| Crystal | Case | Functional | Remark | Result |
|---|---|---|---|---|
| amorphous Si3N4, surface groups: 4.3 NH2/nm² + 4.3 NH/nm² | reaction N-H* + HfCl4 → N-HfCl3* + HCl at a full inhibitor layer of 1,2-ethanedithiol (bound by ethanedithiol + NH2* → C2H5S2* + NH3; 3.4 per nm²), 1.16 nm² surface unit cell, gas-phase pressure of 10 Pa | transition-state theory on ωB97M-V//r2SCAN+rVV10 | not checked against measurements; from a constrained structure, not a true saddle; its edge-sharing tetrahedra may be unusually reactive; one patch of a glass that a learned potential made; the reference layer relaxed to a lower form; the slab has a lower form; with estimated vibrations | log10 of the net rate per site in s⁻¹, ignoring competing reactions (150 °C) -12.1; log10 of the net rate per site in s⁻¹, ignoring competing reactions (250 °C) -9.1; log10 of the net rate per site in s⁻¹, ignoring competing reactions (350 °C) -7.9 |
| methylated a-SiO2 slab modeling SiOCH, bearing 2.8 Si-CH3 groups and 1.4 OH groups per nm² | reaction O-[C4H12NSi]* + Ru(dmpd)2 → O-Ru(dmpd)* + [C4H12NSi]dmpd (Ru(dmpd)2 = bis(2,4-dimethylpentadienyl)ruthenium) at a full inhibitor layer of bis(dimethylamino)dimethylsilane (bound by SiMe2(NMe2)2 + H* → SiC4H12N* + C2H7N; 0.7 per nm²), 1.45 nm² surface unit cell, gas-phase pressure of 10 Pa | transition-state theory on rev-vdW-DF2//r2SCAN+rVV10 | not checked against measurements; from a constrained structure, not a true saddle; one patch of a glass that a learned potential made; the final products' energy is unknown; the slab may have a lower form; with estimated vibrations | log10 of the net rate per site in s⁻¹, ignoring competing reactions (150 °C) -50.4; log10 of the net rate per site in s⁻¹, ignoring competing reactions (250 °C) -40.9; log10 of the net rate per site in s⁻¹, ignoring competing reactions (350 °C) -34.5 |
| bare Mo(110) | reaction Ru(tmm)(CO)3 → Ru(tmm)(CO)3* (between the inhibitors; Ru(tmm)(CO)3 = tricarbonyl(trimethylenemethane)ruthenium) at a full inhibitor layer of (dimethylamino)trimethylsilane (bound by SiMe3(NMe2) → SiC5H14N* + ½ H2; 2.0 per nm²), 1.54 nm² cell, gas at 10 Pa | transition-state theory on rev-vdW-DF2//r2SCAN+rVV10 | not checked against measurements; from a constrained structure, not a true saddle; its electronic state is in doubt; the inhibitors move aside, over an unknown barrier; the top may be a constrained point on the way into the layer; with estimated vibrations | log10 of the net rate per site in s⁻¹, ignoring competing reactions (150 °C) -6.9; log10 of the net rate per site in s⁻¹, ignoring competing reactions (250 °C) -6.0; log10 of the net rate per site in s⁻¹, ignoring competing reactions (350 °C) -5.4 |
| bare TiN(100) slab | reaction MoCl5 → MoCl4* + Cl* at a full inhibitor layer of 1,2,4-triazole (bound by triazole → C2H2N3* + ½ H2; 5.6 per nm²), less one molecule per cell,, 1.78 nm² surface unit cell, gas-phase pressure of 10 Pa | transition-state theory on r2SCAN+rVV10 | not checked against measurements; from a constrained structure, not a true saddle; the product can fall back, so it assumes a further step that takes 1 s; with estimated vibrations | log10 of the net rate per site in s⁻¹, ignoring competing reactions (250 °C) 4.1; log10 of the net rate per site in s⁻¹, ignoring competing reactions (400 °C) 4.1; log10 of the net rate per site in s⁻¹, ignoring competing reactions (550 °C) 2.2 |
| clean W(110) | reaction TaCl5 → TaCl4* + Cl* at a full inhibitor layer of butanethiol (bound by BuSH → C4H9* + S* + ½ H2; 2.7 per nm²), 1.48 nm² surface unit cell, gas-phase pressure of 10 Pa | transition-state theory on r2SCAN+rVV10 | not checked against measurements; from a constrained structure, not a true saddle; other bonds change too; the inhibitors move aside, over an unknown barrier; the product can fall back, so it assumes a further step that takes 1 s; the top may be a constrained point on the way into the layer; with estimated vibrations | log10 of the net rate per site in s⁻¹, ignoring competing reactions (250 °C) -3.8; log10 of the net rate per site in s⁻¹, ignoring competing reactions (400 °C) -6.1; log10 of the net rate per site in s⁻¹, ignoring competing reactions (550 °C) -7.5 |
| amorphous Al2O3 with 7.2 OH per nm² | reaction O-[C6H15Si]* + MoCl5 → O-MoCl4* + [C6H15Si]Cl at a full inhibitor layer of butyl(dimethylamino)dimethylsilane (bound by SiMe2(nBu)(NMe2) + H* → SiC6H15* + C2H7N; 2.7 per nm²), less one molecule per cell,, 1.11 nm² cell, gas at 10 Pa | transition-state theory on optB88-vdW//r2SCAN+rVV10 | not checked against measurements; from a constrained structure, not a true saddle; one patch of a glass that a learned potential made; the reference layer relaxed to a lower form; the slab has a lower form; the true top may be higher; with estimated vibrations | log10 of the net rate per site in s⁻¹, ignoring competing reactions (250 °C) -8.7; log10 of the net rate per site in s⁻¹, ignoring competing reactions (400 °C) -7.1; log10 of the net rate per site in s⁻¹, ignoring competing reactions (550 °C) -6.1 |
| amorphous HfO2 with 6.7 OH per nm² | reaction [C4H9S]* + Hf(NMe2)4 → NMe2* + [C4H9S]Hf(NMe2)3 (Hf(NMe2)4 = tetrakis(dimethylamido)hafnium) at a full inhibitor layer of butanethiol (bound by BuSH + OH* → C4H9S* + H2O; 3.3 per nm²), less one molecule per cell,, 1.19 nm² cell, gas at 10 Pa | transition-state theory on rev-vdW-DF2//r2SCAN+rVV10 | not checked against measurements; from a constrained structure, not a true saddle; in the adsorbed product the ligand only bridges to the surface; one patch of a glass that a learned potential made; other bonds change too; the products lie above the transition state; the top may be a constrained point on the way into the layer; with estimated vibrations | log10 of the net rate per site in s⁻¹, ignoring competing reactions (150 °C) -2.7; log10 of the net rate per site in s⁻¹, ignoring competing reactions (250 °C) -2.8; log10 of the net rate per site in s⁻¹, ignoring competing reactions (350 °C) -2.9 |
| clean Ru(0001) | reaction Ti(NMe2)4 → Ti(NMe2)3* + NMe2* (Ti(NMe2)4 = tetrakis(dimethylamido)titanium), 1.01 nm² surface unit cell, gas-phase pressure of 10 Pa | transition-state theory on r2SCAN+rVV10 | this method missed its lab check on sticking probabilities; crowded by its periodic images; the product can fall back, so it assumes a further step that takes 1 s; with estimated vibrations | log10 of the net rate per site in s⁻¹, ignoring competing reactions (150 °C) -4.2; log10 of the net rate per site in s⁻¹, ignoring competing reactions (250 °C) -3.5; log10 of the net rate per site in s⁻¹, ignoring competing reactions (350 °C) -3.0; log10 of the net rate per site in s⁻¹, ignoring competing reactions (450 °C) -2.6 |
| clean Cu(111) | reaction Ta(NMe2)5 → Ta(NMe2)4* + NMe2* (Ta(NMe2)5 = pentakis(dimethylamido)tantalum) at a full inhibitor layer of butanethiol (bound by BuSH → C4H9S* + ½ H2; 6.1 per nm²), less one molecule per cell,, 1.48 nm² surface unit cell, gas-phase pressure of 10 Pa | transition-state theory on r2SCAN+rVV10 | not checked against measurements; a product has no bond to the surface, and might desorb; a surface atom is drawn up, over an unknown barrier; an unconfirmed saddle; the product can fall back, so it assumes a further step that takes 1 s; with estimated vibrations | log10 of the net rate per site in s⁻¹, ignoring competing reactions (150 °C) -40.2; log10 of the net rate per site in s⁻¹, ignoring competing reactions (250 °C) -35.4; log10 of the net rate per site in s⁻¹, ignoring competing reactions (350 °C) -32.1 |
| amorphous TiO2 with 4.1 OH per nm² | reaction [C2H3O2]* + Hf(NMe2)4 → NMe2* + [C2H3O2]Hf(NMe2)3* (Hf(NMe2)4 = tetrakis(dimethylamido)hafnium) at a full inhibitor layer of acetic acid (bound by AcOH + OH* → C2H3O2* + H2O; 4.1 per nm²), 1.46 nm² cell, gas at 10 Pa | transition-state theory on rev-vdW-DF2//r2SCAN+rVV10 | not checked against measurements; a higher saddle may lie on the way; an unconfirmed saddle; in the adsorbed product the ligand only bridges to the surface; one patch of a glass that a learned potential made; the product can fall back, so it assumes a further step that takes 1 s; with estimated vibrations | log10 of the net rate per site in s⁻¹, ignoring competing reactions (150 °C) -14.3; log10 of the net rate per site in s⁻¹, ignoring competing reactions (250 °C) -15.1; log10 of the net rate per site in s⁻¹, ignoring competing reactions (350 °C) -15.6 |
| a-Ta2O5 with a surface OH coverage of 4.7 per nm² | reaction O-H* + MoOCl4 → O-MoOCl3* + HCl, 1.27 nm² surface unit cell, gas-phase pressure of 10 Pa | transition-state theory on HSE06-D3(BJ)//r2SCAN+rVV10 | r2SCAN+rVV10 missed its lab check on sticking probabilities; a lower path may exist; a proton moves first, over the path's highest saddle; includes a surface proton's move; one patch of a glass that a learned potential made; other bonds change too; the slab has a lower form | log10 of the net rate per site in s⁻¹, ignoring competing reactions (150 °C) 4.2; log10 of the net rate per site in s⁻¹, ignoring competing reactions (250 °C) 4.2; log10 of the net rate per site in s⁻¹, ignoring competing reactions (350 °C) 4.1; log10 of the net rate per site in s⁻¹, ignoring competing reactions (450 °C) 4.1 |
| clean Co(0001) | reaction CoCp2 → C10H9Co* + H* (by C-H scission; CoCp2 = bis(cyclopentadienyl)cobalt) at a full inhibitor layer of acetylacetone (enol) (bound by Hacac → C5H7O2* + ½ H2; 2.7 per nm²), 1.47 nm² surface unit cell, gas-phase pressure of 10 Pa | transition-state theory on r2SCAN+rVV10 | not checked against measurements; its electronic state is in doubt; the inhibitors move aside, over an unknown barrier; with estimated vibrations | log10 of the net rate per site in s⁻¹, ignoring competing reactions (150 °C) -27.9; log10 of the net rate per site in s⁻¹, ignoring competing reactions (250 °C) -22.8; log10 of the net rate per site in s⁻¹, ignoring competing reactions (350 °C) -19.4 |
| clean Ta(110) | reaction BuSH → SBu* + H* (by S-H scission; BuSH = butanethiol), 1.23 nm² surface unit cell, gas-phase pressure of 10 Pa | transition-state theory on r2SCAN+rVV10 | this method missed its lab check on sticking probabilities; an upper limit; no saddle was found | log10 of the net rate per site in s⁻¹, ignoring competing reactions (150 °C) 4.4; log10 of the net rate per site in s⁻¹, ignoring competing reactions (250 °C) 4.4; log10 of the net rate per site in s⁻¹, ignoring competing reactions (350 °C) 4.3; log10 of the net rate per site in s⁻¹, ignoring competing reactions (450 °C) 4.3 |
| clean (001) surface of C54-type TiSi2 | reaction Hf(NMe2)4 → Hf(NMe2)3* + NMe2* (Hf(NMe2)4 = tetrakis(dimethylamido)hafnium) at a full inhibitor layer of trimethoxy(propyl)silane (bound by Si(nPr)(OMe)3 → SiC5H13O2* + CH3O*; 1.3 per nm²), 1.57 nm² surface unit cell, gas-phase pressure of 10 Pa | transition-state theory on r2SCAN+rVV10 | not checked against measurements; from a constrained structure, not a true saddle; the slab has a lower form; with estimated vibrations | log10 of the net rate per site in s⁻¹, ignoring competing reactions (150 °C) -22.1; log10 of the net rate per site in s⁻¹, ignoring competing reactions (250 °C) -19.3; log10 of the net rate per site in s⁻¹, ignoring competing reactions (350 °C) -17.4 |